crystal, system, method, remark, result
Y_Hf at the 180° domain wall on (110) in polar orthorhombic HfO₂ (space group Pca2_1), "with the tetragonal pattern reversed and the polar layers in register, charge -1, defect at (0, 0, 0) of the non-polar parent's cell, one defect per 73 Å² of wall, wall moving with oxygen crossing the cation plane", PBEsol on r²SCAN+rVV10 geometries, "not checked against measurements; depends on the cell's width; uncorrected for its images' field, which can attract the wall", "maximum cumulative energy rise as the domain wall passes the defect, easier direction 0.334 eV; overall energy barrier for the domain wall to pass the defect, harder direction 0.379 eV"
N_O at the 180° domain wall on (010) in polar orthorhombic Hf₀.₅Zr₀.₅O₂ (space group Pca2_1), "DW with no tetragonal-mode reversal or polar-layer shift, alternating (001) cation planes, charge state -1, 3-coordinate O site at (0.25, 0.75, 0.25) of the nonpolar parent, 53 Å² of DW per defect, DW migration with O kept inside its cation tetrahedron", LDA on r²SCAN+rVV10 geometries, "not checked against measurements; the wall slides freely from some places; uncorrected for its images' field, which can attract the wall", "maximum cumulative energy rise as the domain wall passes the defect, easier direction 0.463 eV; overall energy barrier for the domain wall to pass the defect, harder direction 0.477 eV"
La_Hf at the 180° domain wall on (010) in polar orthorhombic Hf₀.₅Zr₀.₅O₂ (space group Pca2_1), "tetragonal pattern preserved, polar layers aligned, layered cation ordering alternating along c, charge state -1, defect at (0, 0, 0) in the nonpolar parent cell, one defect per 53 Å² of wall area, wall motion with O remaining inside its cation tetrahedron", PBEsol on r²SCAN+rVV10 geometries, "not checked against measurements; the wall slides freely from some places; a well on the path isn't counted; uncorrected for its images' field, which can attract the wall", "maximum cumulative energy rise as the domain wall passes the defect, easier direction 0.327 eV; overall energy barrier for the domain wall to pass the defect, harder direction 0.514 eV"
Mg in place of Zn paired with Mg in place of Zn at the 180° domain wall on (21-30) in wurtzite ZnO, "an IDB* with a kink every 2½ cells, whose step moves those kinks, charge 0, defect at (0.333, 0.667, 0) and (-0.333, 0.333, -0.5) of the non-polar parent's cell, one defect per 89 Å² of wall", PBEsol on r²SCAN+rVV10 geometries, not checked against measurements, "maximum cumulative energy rise as the domain wall passes the defect, easier direction 0.504 eV; overall energy barrier for the domain wall to pass the defect, harder direction 0.504 eV; energy barrier for moving the defect-free domain wall over the same wall area 0.482 eV"
vacancy of oxygen at the 180-degree domain wall on (100) in polar orthorhombic (Pca21) HfO₂, "same tetragonal distortion in both domains, no polar-layer offset, q = +2, defect at nonpolar parent coordinates (0.25, 0.75, 0.25), 3-coordinate O site, 51 Å² of DW per defect, DW motion without O leaving its cation tetrahedron", r²SCAN on r²SCAN+rVV10 geometries, "not checked against measurements; the defect changes its form as the wall passes; a layer can be half reversed, so the wall's places are only nominal; the wall slides freely from some places; the fixed cell favours places midway through a step; depends on the cell's width; a well on the path isn't counted; uncorrected for its images' field, which can attract the wall", "maximum cumulative energy rise as the domain wall passes the defect, easier direction 0.905 eV; overall energy barrier for the domain wall to pass the defect, harder direction 0.914 eV"
Sc in place of Al paired with a vacancy of N at the 180° domain wall on (10-10) in wurtzite AlN, "the zigzag inversion boundary IDB*, charge +1, defect at (0.333, 0.667, 0) and (-0.333, 0.333, 0) of the non-polar parent's cell, one defect per 185 Å² of wall, wall moving held flat", LDA on r²SCAN+rVV10 geometries, "not checked against measurements; the path didn't fully converge; uncorrected for its images' field, which can attract the wall", "maximum cumulative energy rise as the domain wall passes the defect, easier direction 6.132 eV; overall energy barrier for the domain wall to pass the defect, harder direction 6.139 eV"
Al_Hf–V_O complex at the head-to-tail 90° (011) domain wall in orthorhombic Pca21 HfO₂, "a twin that exchanges b and c, by the operation (a,c,b), charge +1, defect at (0, 0, 0) and (0.25, -0.25, -0.25) of the non-polar parent's cell, 3-fold O site, one defect per 74 Å² of wall, wall moving with oxygen staying in its cation tetrahedron", r²SCAN+rVV10, "not checked against measurements; the periodic cell distorts the wall's potential step; the wall slides freely from some places; only estimated from the clean wall's barrier; uncorrected for its images' field, which can attract the wall", "maximum cumulative energy rise as the domain wall passes the defect, easier direction 0.946 eV; overall energy barrier for the domain wall to pass the defect, harder direction 0.946 eV"
Al substituting for Hf paired with an O vacancy at the 180° domain wall on (010) in polar orthorhombic (Pca2₁) Hf₀.₅Zr₀.₅O₂, "tetragonal motif retained, polar layers lined up, [001] layered cation order, net defect charge +1 e, frac. coords (0, 0, 0) and (-0.25, -0.25, -0.25) in the nonpolar parent, O site (CN 3), 53 Å² of DW per defect, DW migration via O displacement within its own cation tetrahedron", LDA on r²SCAN+rVV10 geometries, "not checked against measurements; the defect partly reverses its neighbours; the wall slides freely from some places; only estimated from the clean wall's barrier; uncorrected for its images' field, which can attract the wall", "maximum cumulative energy rise as the domain wall passes the defect, easier direction 1.037 eV; overall energy barrier for the domain wall to pass the defect, harder direction 1.720 eV"
Y in place of Zr paired with a vacancy of O at the 180° domain wall on (010) in polar orthorhombic (Pca21) ZrO2, "with the tetragonal pattern reversed and the polar layers in register, which is locally Pbca, charge +1, defect at (0, 0, 0) and (-0.25, -0.25, -0.25) of the non-polar parent's cell, 3-fold O site, one defect per 54 Å² of wall, wall moving with oxygen crossing the cation plane", LDA on r²SCAN+rVV10 geometries, "not checked against measurements; a lower path may be missing; a well on the path isn't counted; uncorrected for its images' field, which can attract the wall", "maximum cumulative energy rise as the domain wall passes the defect, easier direction 0.767 eV; overall energy barrier for the domain wall to pass the defect, harder direction 1.496 eV"
Gd_Hf at the 180° domain wall on (010) in polar orthorhombic Hf₀.₅Zr₀.₅O₂ (space group Pca2_1), "tetragonal pattern preserved, polar layers aligned, layered cation ordering alternating along c, charge state -1, defect at (0, 0, 0) in the nonpolar parent cell, one defect per 53 Å² of wall area, wall motion with O remaining inside its cation tetrahedron", LDA on r²SCAN+rVV10 geometries, "not checked against measurements; uncorrected for its images' field, which can attract the wall", "maximum cumulative energy rise as the domain wall passes the defect, easier direction 0.381 eV; overall energy barrier for the domain wall to pass the defect, harder direction 0.602 eV"
B_Al–Sc_Al defect pair at the (101̄0) 180° domain wall in wurtzite AlN, "zigzag inversion domain boundary (IDB*), charge state q = 0, defect at fractional coordinates (0.333, 0.667, 0) and (-0.333, 0.333, -0.5) of the non-polar parent cell, one defect per 93 Å² of wall, planar wall motion", LDA on r²SCAN+rVV10 geometries, not checked against measurements, "maximum cumulative energy rise as the domain wall passes the defect, easier direction 3.103 eV; overall energy barrier for the domain wall to pass the defect, harder direction 3.185 eV; energy barrier for moving the defect-free domain wall over the same wall area 2.976 eV"
vacancy of oxygen at the 180-degree domain wall on (010) in polar orthorhombic (Pca21) Hf₀.₅Zr₀.₅O₂, "with the tetragonal pattern kept and the polar layers in register, cations ordered in planes that alternate along c, at +1% biaxial strain across the polar axis, charge +2, defect at (0.25, 0.75, 0.25) of the non-polar parent's cell, 3-fold O site, one defect per 53 Å² of wall, wall moving with oxygen staying in its cation tetrahedron", LDA on r²SCAN+rVV10 geometries, "not checked against measurements; the periodic cell distorts the wall's potential step; the wall slides freely from some places; uncorrected for its images' field, which can attract the wall", "maximum cumulative energy rise as the domain wall passes the defect, easier direction 0.695 eV; overall energy barrier for the domain wall to pass the defect, harder direction 0.700 eV"
Sc in place of Ga paired with a vacancy of N at the 180° domain wall on (21-30) in wurtzite GaN, "an IDB* with a kink every 2½ cells, whose step moves those kinks, charge +1, defect at (0.333, 0.667, 0) and (-0.333, 0.333, 0) of the non-polar parent's cell, one defect per 87 Å² of wall", PBEsol on r²SCAN+rVV10 geometries, "not checked against measurements; uncorrected for its images' field, which can attract the wall", "maximum cumulative energy rise as the domain wall passes the defect, easier direction 1.547 eV; overall energy barrier for the domain wall to pass the defect, harder direction 1.547 eV"
B_Al–O_N pair at the 180° (112̄0) domain wall in wurtzite AlN, "armchair inversion domain wall kept flat as it moves, net defect charge +1, positions (0.333, 0.667, 0) and (-0.333, 0.333, 0) in the non-polar parent unit cell, 107 Å² of wall per defect pair", HSE06 on r²SCAN+rVV10 geometries, "not checked against measurements; uncorrected for its images' field, which can attract the wall", "maximum cumulative energy rise as the domain wall passes the defect, easier direction 2.676 eV; overall energy barrier for the domain wall to pass the defect, harder direction 2.904 eV"
La in place of Hf paired with a vacancy of O at the head-to-tail 90° domain wall on (011) in polar orthorhombic (Pca21) HfO2, "a twin that exchanges b and c, by the operation (a,c,b), charge +1, defect at (0, 0, 0) and (0.25, -0.25, -0.25) of the non-polar parent's cell, 3-fold O site, one defect per 74 Å² of wall, wall moving with oxygen staying in its cation tetrahedron", r²SCAN on r²SCAN+rVV10 geometries, "not checked against measurements; the periodic cell distorts the wall's potential step; the wall slides freely from some places; only estimated from the clean wall's barrier; uncorrected for its images' field, which can attract the wall", "maximum cumulative energy rise as the domain wall passes the defect, easier direction 0.702 eV; overall energy barrier for the domain wall to pass the defect, harder direction 0.704 eV"
Y_Hf–V_O complex at the head-to-tail 90° (011) domain wall in orthorhombic Pca21 Hf₀.₅Zr₀.₅O₂, "a twin that exchanges b and c, by the operation (a,c,b), cations ordered in planes that alternate along a, charge +1, defect at (0, 0, 0) and (0.25, -0.25, -0.25) of the non-polar parent's cell, 3-fold O site, one defect per 75 Å² of wall, wall moving with oxygen staying in its cation tetrahedron", PBEsol on r²SCAN+rVV10 geometries, "not checked against measurements; the periodic cell distorts the wall's potential step; the wall slides freely from some places; only estimated from the clean wall's barrier; uncorrected for its images' field, which can attract the wall", "maximum cumulative energy rise as the domain wall passes the defect, easier direction 0.667 eV; overall energy barrier for the domain wall to pass the defect, harder direction 0.668 eV"